Relaxed structures from a DFT study of Sb on As's site at the As core of the 90° Shockley partial in GaAs (F-43m)

They can include metastable forms and reference structures, such as a clean host or a free molecule. Learned potentials proposed many of the starting structures, and made any amorphous part.

The defect in the dipole's cell (As287Ga288Sb, charge +2), relaxed in r2SCAN:
576
Lattice="19.6274 -19.6999 0.0151 21.968 19.6999 -0.0305 0 0 16.0337" pbc="T T T"
Ga 22.725 -15.987 0.01
As 15.683 -13.528 0.011
As 22.624 -13.534 0.007
Ga 18.003 -12.706 0.012
As 10.981 -10.253 0.022
As 17.969 -10.247 0.008
Ga 20.288 -9.431 0.006
As 20.32 -6.973 0.006
As 27.203 -6.988 -0.001
Ga 22.637 -6.152 0.003
Ga 29.508 -6.198 0.015
Ga 8.6 -6.127 0.016
Ga 15.701 -6.145 0.002
As 36.235 -3.795 -0.009
As 8.509 -3.664 0.018
As 15.823 -3.686 -0.001
As 22.754 -3.692 0.001
As 29.565 -3.739 0.008
Ga 3.816 -2.871 0.011
Ga 18.183 -2.872 0.002
Ga 25.073 -2.865 -0.007
As 18.517 -0.426 0
Ga 1.118 0.424 0.011
As 35.456 2.827 0.009
As 21.14 2.873 -0.006
As 14.351 3 -0.005
Ga 23.474 3.71 -0.009
Ga 37.765 3.715 -0.009
Ga 16.643 3.752 -0.005
As 30.598 6.116 0.033
As 16.71 6.185 0.005
As 23.583 6.165 -0.004
Ga 19.006 6.993 -0.004
Ga 25.913 6.976 0
Ga 32.939 6.959 0.001
As 12.134 9.411 -0.011
As 19.025 9.439 0.001
As 25.949 9.438 -0.003
Ga 14.436 10.195 0.03
Ga 21.323 10.265 -0.007
Ga 28.274 10.258 0.009
As 21.284 12.721 -0.011
As 28.249 12.725 -0.007
Ga 16.693 13.462 -0.008
Ga 23.588 13.542 -0.013
As 23.479 16 -0.023
Ga 18.858 16.795 -0.017
As 3.469 -0.416 0.062
Ga 7.896 0.426 0.07
Ga 30.581 3.635 0.093
As 14.413 12.63 0.075
Ga 31.881 -3.017 0.202
Ga 13.896 0.618 0.244
As 32.466 -0.629 0.768
Ga 11.621 0.617 1.334
As 34.758 -0.62 1.766
Ga 12.175 -6.064 1.948
As 12.234 -3.576 1.862
As 28.786 -0.473 1.943
Ga 24.305 0.429 1.936
As 10.965 2.935 1.904
Ga 8.702 7.016 1.95
As 16.992 -16.814 2.013
Ga 19.293 -15.978 2.015
As 19.173 -13.528 2.012
As 26.044 -13.5 1.99
Ga 14.472 -12.744 2.016
Ga 21.476 -12.707 2.009
As 14.466 -10.262 2.01
As 21.44 -10.255 2.007
As 28.308 -10.255 1.991
Ga 30.617 -9.506 2.002
Ga 9.816 -9.396 2.03
Ga 16.8 -9.434 2.015
Ga 23.741 -9.429 2.007
As 30.607 -7.08 2.006
As 16.838 -6.966 2.019
As 23.768 -6.978 2.004
As 9.828 -6.903 2.016
Ga 19.175 -6.154 2.012
Ga 26.073 -6.173 1.999
As 5.026 -3.673 2.024
As 19.298 -3.693 2.017
As 26.164 -3.716 1.995
Ga 35.117 -3.043 2.015
Ga 21.635 -2.86 2.002
Ga 28.469 -2.931 2.009
Ga 14.67 -2.825 1.982
As 21.952 -0.41 1.985
Ga 17.479 0.428 2.02
Ga 39.301 0.436 1.978
As 4.238 2.876 2
As 17.713 2.876 2.002
As 24.632 2.874 1.986
Ga 34.158 3.575 2.01
Ga 20.022 3.705 1.999
Ga 27.007 3.674 1.996
Ga 6.489 3.764 1.963
Ga 13.212 3.823 1.977
As 27.086 6.142 2
As 34.102 6.074 1.995
As 13.27 6.238 2.004
As 20.128 6.158 2.001
Ga 29.432 6.949 2.042
Ga 15.579 6.981 2.012
Ga 22.438 6.99 2
As 15.586 9.414 2.028
As 22.474 9.447 1.999
As 29.461 9.435 2.015
Ga 17.876 10.239 2.008
Ga 24.788 10.27 1.999
As 17.838 12.687 2.007
As 24.763 12.732 1.994
Ga 20.124 13.522 1.997
Ga 27.08 13.563 1.999
As 20.014 15.976 1.987
Ga 22.294 16.814 1.981
As 21.989 19.273 1.984
Ga 32.893 -6.303 2.113
Ga 7.345 -2.809 2.06
As 15.175 -0.405 2.064
Ga 4.64 0.432 2.059
As 31.708 2.775 2.136
As 32.859 -3.871 2.232
As 7.028 -0.352 2.199
Ga 31.03 0.402 2.46
As 11.757 -0.37 3.67
Ga 11.169 -2.769 3.918
As 38.1 -0.429 3.917
Ga 27.641 0.404 3.899
Ga 35.72 0.42 3.887
Ga 9.857 3.813 3.936
As 9.846 6.238 3.948
As 20.443 -16.821 4.019
Ga 22.73 -15.984 4.018
As 15.679 -13.54 4.015
As 22.618 -13.537 4.014
Ga 18 -12.714 4.014
Ga 24.907 -12.714 4.008
As 10.981 -10.264 4.026
As 17.972 -10.256 4.013
As 24.865 -10.271 4.008
Ga 27.16 -9.475 3.999
Ga 13.304 -9.393 4.006
Ga 20.29 -9.438 4.011
As 20.326 -6.981 4.01
As 27.158 -7.043 4.004
As 13.323 -6.903 3.985
Ga 29.467 -6.334 4.009
Ga 22.64 -6.153 4.006
Ga 15.678 -6.116 4.02
Ga 8.672 -6.018 4.026
As 29.458 -3.92 3.997
As 36.247 -3.773 4.036
As 22.755 -3.697 4.002
As 15.772 -3.647 4.03
As 8.694 -3.507 4.029
Ga 3.792 -2.884 4.019
Ga 18.153 -2.854 4.016
Ga 25.071 -2.875 3.996
As 3.461 -0.426 4.019
As 25.337 -0.421 3.969
Ga 1.138 0.429 4
Ga 20.851 0.427 4.014
As 28.146 2.828 4.022
As 14.29 2.882 3.964
As 21.148 2.875 4
As 35.424 2.86 3.996
As 7.574 2.994 3.988
Ga 16.589 3.692 4.003
Ga 23.483 3.708 3.992
Ga 37.761 3.704 3.979
As 16.686 6.141 4.013
As 23.593 6.168 3.999
Ga 32.939 6.942 4.008
Ga 12.139 7.021 4.005
Ga 18.987 6.965 4.005
Ga 25.924 6.989 4
As 12.13 9.445 4.009
As 19.016 9.416 4.007
As 25.969 9.459 4
Ga 14.441 10.194 4.036
Ga 21.314 10.251 4.005
Ga 28.298 10.301 4.008
As 21.278 12.707 4.001
As 28.305 12.785 3.998
Ga 16.695 13.478 4.02
Ga 23.579 13.53 3.997
As 23.463 15.986 3.988
Ga 18.861 16.817 3.983
As 18.496 -0.408 4.063
Ga 14.059 0.42 4.058
Ga 30.568 3.614 4.129
As 30.594 6.1 4.07
As 14.426 12.622 4.075
Ga 31.668 -3.046 4.235
Ga 8.053 0.61 4.262
As 31.146 -0.641 4.769
Ga 10.321 0.612 5.351
As 28.842 -0.624 5.76
As 34.792 -0.479 5.923
Ga 39.259 0.423 5.932
As 10.944 2.93 5.915
As 16.966 -16.823 6.017
Ga 19.275 -15.99 6.02
As 19.161 -13.537 6.022
As 26.044 -13.499 6.025
Ga 14.509 -12.702 6.019
Ga 21.467 -12.717 6.02
As 21.431 -10.264 6.018
As 28.309 -10.256 6.004
As 14.485 -10.234 6.007
Ga 30.612 -9.482 6.03
Ga 9.817 -9.4 6.029
Ga 16.815 -9.424 6.015
Ga 23.732 -9.441 6.011
As 30.605 -7.054 6.036
As 16.852 -6.963 6.01
As 23.754 -6.992 6.013
As 9.828 -6.908 6.027
Ga 19.185 -6.152 6.012
Ga 26.059 -6.203 6.01
Ga 12.173 -6.064 6.008
As 26.123 -3.757 6.009
As 5.005 -3.7 6.016
As 19.309 -3.695 6.008
As 12.225 -3.571 6.004
Ga 28.422 -3.028 5.982
Ga 21.646 -2.864 6.008
Ga 35.084 -2.944 6.016
Ga 7.316 -2.832 6.015
As 21.963 -0.415 6.01
Ga 4.488 0.436 6.043
Ga 24.286 0.442 5.987
As 4.235 2.887 6.009
As 17.696 2.867 6.011
As 24.614 2.884 6.003
Ga 13.235 3.728 5.974
Ga 20.016 3.694 6.003
Ga 26.972 3.7 5.997
Ga 34.238 3.691 6.035
Ga 6.499 3.766 6.019
As 13.258 6.17 5.994
As 20.124 6.151 6.009
As 27.075 6.161 6.01
As 34.156 6.153 6.01
Ga 8.708 7.01 5.968
Ga 15.56 6.961 6.016
Ga 22.437 6.979 6.004
Ga 29.416 6.98 6.041
As 15.58 9.398 6.034
As 22.472 9.437 6.007
As 29.454 9.455 6.018
Ga 17.874 10.221 6.012
Ga 24.787 10.256 6.005
As 17.845 12.666 6.011
As 24.755 12.717 6
Ga 20.122 13.528 6.002
Ga 27.071 13.541 5.998
As 20.014 15.987 5.991
Ga 22.295 16.824 5.991
As 21.987 19.285 5.966
Ga 32.902 -6.293 6.087
Ga 14.635 -2.795 6.056
As 6.783 -0.412 6.099
Ga 17.325 0.426 6.066
As 31.911 2.825 6.142
As 32.871 -3.859 6.162
As 14.928 -0.343 6.195
Ga 32.561 0.441 6.439
As 10.191 -0.398 7.674
Ga 10.827 -2.795 7.92
As 25.48 -0.419 7.929
Ga 27.872 0.419 7.888
Ga 35.932 0.388 7.889
Ga 9.871 3.78 7.933
As 20.436 -16.822 8.026
Ga 22.725 -15.987 8.028
As 15.681 -13.53 8.027
As 22.623 -13.534 8.023
Ga 18.001 -12.707 8.028
Ga 24.904 -12.674 8.017
As 10.981 -10.252 8.037
As 17.969 -10.247 8.025
As 24.878 -10.234 8.017
Ga 13.314 -9.418 8.015
Ga 20.288 -9.431 8.022
Ga 27.182 -9.436 8.008
As 20.322 -6.973 8.021
As 27.2 -6.99 8.016
As 13.353 -6.944 7.992
Ga 22.639 -6.151 8.018
Ga 29.505 -6.205 8.034
Ga 8.6 -6.127 8.033
Ga 15.701 -6.145 8.018
As 36.233 -3.794 8.003
As 8.509 -3.664 8.035
As 15.823 -3.686 8.015
As 22.758 -3.691 8.016
As 29.558 -3.747 8.025
Ga 3.816 -2.871 8.03
Ga 18.183 -2.872 8.018
Ga 25.078 -2.863 8.008
As 18.515 -0.426 8.016
As 38.233 -0.437 7.968
Ga 1.117 0.424 8.03
Ga 20.84 0.428 7.997
As 35.451 2.826 8.017
As 7.625 2.891 8.002
As 21.14 2.873 8.011
As 28.181 2.859 7.976
As 14.351 3 8.012
Ga 23.474 3.711 8.007
Ga 37.76 3.713 8.004
Ga 16.643 3.753 8.013
As 30.597 6.122 8.035
As 9.839 6.209 7.966
As 16.71 6.185 8.021
As 23.583 6.165 8.013
Ga 12.139 6.983 7.996
Ga 19.006 6.993 8.014
Ga 25.914 6.976 8.017
Ga 32.939 6.96 8.012
As 12.134 9.41 8.004
As 19.025 9.438 8.02
As 25.949 9.438 8.015
Ga 14.435 10.195 8.037
Ga 21.323 10.265 8.011
Ga 28.275 10.257 8.026
As 21.285 12.721 8.008
As 28.25 12.724 8.011
Ga 16.692 13.463 8.007
Ga 23.588 13.542 8.005
As 23.479 16 7.996
Ga 18.855 16.798 7.996
As 3.468 -0.416 8.08
Ga 7.898 0.425 8.086
Ga 30.58 3.644 8.077
As 14.412 12.629 8.072
Ga 31.868 -3.024 8.218
Ga 13.896 0.618 8.262
As 32.434 -0.631 8.706
Ga 11.622 0.618 9.35
As 34.715 -0.616 9.764
As 12.234 -3.576 9.879
Ga 24.305 0.43 9.94
As 10.965 2.935 9.92
As 16.987 -16.814 10.027
Ga 19.289 -15.979 10.031
As 19.171 -13.529 10.028
As 26.043 -13.502 10.007
Ga 14.473 -12.741 10.032
Ga 21.474 -12.708 10.025
As 14.467 -10.259 10.026
As 21.438 -10.255 10.023
As 28.305 -10.259 10.007
Ga 30.614 -9.51 10.018
Ga 9.817 -9.397 10.046
Ga 16.801 -9.433 10.031
Ga 23.74 -9.43 10.023
As 30.604 -7.086 10.024
As 16.839 -6.965 10.035
As 23.767 -6.979 10.021
As 9.828 -6.904 10.033
Ga 19.175 -6.154 10.028
Ga 26.072 -6.173 10.017
Ga 12.176 -6.063 9.964
As 5.026 -3.675 10.042
As 19.299 -3.693 10.032
As 26.165 -3.715 10.013
Ga 35.112 -3.035 10.023
Ga 21.636 -2.86 10.016
Ga 28.472 -2.931 10.026
Ga 14.67 -2.824 9.999
As 28.772 -0.466 9.95
As 21.952 -0.411 9.994
Ga 17.48 0.428 10.037
Ga 39.282 0.435 9.987
As 4.238 2.875 10.017
As 17.713 2.877 10.019
As 24.634 2.874 10
Ga 34.161 3.584 10.015
Ga 20.023 3.705 10.017
Ga 27.012 3.669 10.011
Ga 6.489 3.763 9.979
Ga 13.212 3.824 9.994
As 27.089 6.138 10.016
As 34.104 6.081 10.009
As 13.269 6.239 10.021
As 20.129 6.157 10.018
Ga 8.701 7.013 9.966
Ga 15.578 6.983 10.027
Ga 22.438 6.989 10.017
As 15.583 9.417 10.041
As 22.474 9.446 10.017
As 29.463 9.429 10.031
Ga 17.873 10.241 10.024
Ga 24.789 10.269 10.017
As 17.834 12.689 10.024
As 24.763 12.731 10.012
Ga 20.12 13.524 10.013
Ga 27.081 13.562 10.017
As 20.009 15.979 10.002
Ga 22.29 16.815 9.997
As 21.976 19.273 9.998
Ga 32.898 -6.33 10.116
Ga 7.346 -2.809 10.078
As 15.176 -0.405 10.081
Ga 4.64 0.432 10.076
As 31.707 2.818 10.121
Ga 29.437 6.941 10.056
As 32.872 -3.908 10.219
As 7.029 -0.353 10.216
Ga 31.021 0.46 10.356
As 11.757 -0.37 11.687
Ga 11.17 -2.769 11.935
As 38.084 -0.428 11.93
Ga 27.615 0.406 11.911
Ga 35.697 0.423 11.907
As 20.44 -16.822 12.034
Ga 22.727 -15.985 12.034
As 15.678 -13.539 12.031
As 22.615 -13.54 12.03
Ga 18 -12.715 12.03
Ga 24.904 -12.718 12.025
As 10.982 -10.263 12.043
As 17.971 -10.257 12.03
As 24.86 -10.277 12.025
Ga 27.155 -9.484 12.015
Ga 13.305 -9.392 12.023
Ga 20.289 -9.439 12.028
As 27.147 -7.055 12.022
As 20.324 -6.982 12.026
As 13.323 -6.902 12.002
Ga 29.454 -6.347 12.027
Ga 22.637 -6.154 12.023
Ga 15.679 -6.115 12.036
Ga 8.672 -6.02 12.043
As 29.446 -3.935 12.018
As 22.752 -3.699 12.018
As 15.773 -3.646 12.046
As 8.694 -3.508 12.046
Ga 3.79 -2.884 12.035
Ga 18.154 -2.853 12.032
Ga 25.066 -2.877 12.012
As 3.457 -0.427 12.034
As 25.318 -0.422 11.977
Ga 1.133 0.428 12.012
Ga 20.857 0.426 12.029
As 28.149 2.824 12.039
As 14.29 2.883 11.981
As 21.15 2.874 12.017
As 35.416 2.865 12.009
As 7.574 2.993 12.005
Ga 16.589 3.694 12.02
Ga 23.486 3.705 12.009
Ga 37.756 3.703 11.994
Ga 9.857 3.812 11.952
As 16.684 6.144 12.03
As 9.845 6.237 11.965
As 23.595 6.166 12.015
Ga 32.942 6.944 12.024
Ga 12.138 7.021 12.023
Ga 18.986 6.966 12.022
Ga 25.927 6.986 12.017
As 12.129 9.445 12.027
As 19.014 9.417 12.023
As 25.97 9.456 12.017
Ga 21.312 10.252 12.021
Ga 28.3 10.295 12.025
As 21.275 12.708 12.017
As 28.306 12.78 12.015
Ga 16.69 13.483 12.036
Ga 23.577 13.53 12.013
As 23.461 15.987 12.003
Ga 18.854 16.819 11.997
As 36.238 -3.764 12.05
As 18.5 -0.408 12.079
Ga 14.059 0.42 12.075
Ga 30.576 3.606 12.147
As 30.599 6.096 12.09
Ga 14.442 10.19 12.053
As 14.426 12.617 12.091
Ga 31.695 -3.154 12.225
Ga 8.052 0.609 12.279
Sb 31.189 -0.618 12.79
Ga 10.322 0.612 13.369
As 28.737 -0.627 13.814
Ga 39.256 0.424 13.945
As 10.944 2.93 13.933
As 16.962 -16.823 14.033
Ga 19.272 -15.991 14.036
As 19.16 -13.538 14.039
As 26.044 -13.5 14.041
Ga 14.517 -12.692 14.036
Ga 21.465 -12.72 14.037
As 21.428 -10.267 14.035
As 28.308 -10.257 14.021
As 14.489 -10.227 14.024
Ga 30.611 -9.483 14.048
Ga 9.817 -9.402 14.047
Ga 16.819 -9.42 14.032
Ga 23.728 -9.445 14.028
As 16.853 -6.961 14.027
As 23.746 -6.998 14.03
As 9.828 -6.909 14.045
Ga 19.186 -6.151 14.029
Ga 26.05 -6.212 14.028
Ga 12.173 -6.064 14.026
As 26.108 -3.77 14.027
As 5.004 -3.701 14.031
As 19.308 -3.694 14.025
As 12.225 -3.571 14.021
Ga 28.403 -3.041 14.005
Ga 21.645 -2.864 14.025
Ga 35.083 -2.941 14.041
Ga 7.316 -2.833 14.031
As 34.814 -0.468 13.974
As 21.964 -0.416 14.029
Ga 24.287 0.44 14.009
As 4.234 2.887 14.025
As 17.697 2.867 14.027
As 24.617 2.883 14.021
Ga 13.235 3.729 13.991
Ga 20.017 3.693 14.02
Ga 26.976 3.698 14.016
Ga 6.499 3.765 14.036
As 13.258 6.17 14.011
As 20.125 6.15 14.025
As 27.077 6.159 14.028
As 34.166 6.171 14.029
Ga 8.707 7.008 13.985
Ga 15.559 6.963 14.035
Ga 22.437 6.978 14.02
As 22.471 9.436 14.022
As 29.457 9.448 14.037
Ga 17.872 10.222 14.028
Ga 24.787 10.256 14.021
As 17.842 12.668 14.026
As 24.755 12.717 14.015
Ga 20.12 13.529 14.018
Ga 27.071 13.54 14.013
As 20.01 15.988 14.006
Ga 22.292 16.824 14.006
As 21.985 19.284 13.979
As 30.606 -7.055 14.053
Ga 32.911 -6.314 14.117
Ga 14.636 -2.795 14.073
As 6.782 -0.412 14.115
Ga 4.487 0.436 14.057
Ga 17.328 0.426 14.083
Ga 34.258 3.715 14.058
Ga 29.42 6.971 14.063
As 15.578 9.401 14.055
As 32.884 -3.887 14.19
As 14.93 -0.343 14.211
As 31.933 2.868 14.19
Ga 32.636 0.522 14.602
As 10.19 -0.399 15.692
Ga 10.827 -2.796 15.936
Ga 27.852 0.421 15.928
Ga 35.97 0.393 15.924
As 20.436 -16.822 16.042
Ga 24.905 -12.674 16.034
As 24.879 -10.233 16.034
Ga 13.314 -9.419 16.033
Ga 27.183 -9.434 16.024
As 13.353 -6.944 16.01
As 25.469 -0.42 15.963
As 38.26 -0.439 15.993
Ga 20.843 0.427 16.017
As 7.625 2.891 16.019
As 28.179 2.858 16
Ga 9.871 3.78 15.95
As 9.839 6.209 15.984
Ga 12.139 6.983 16.013
